First-principles data

[LAK] monoclinic Pb2CdHgSn4Se8 (P2/m) (remark: doubtful: it includes the strain energy of another functional's geometry): formation enthalpy = -0.37 eV atom⁻¹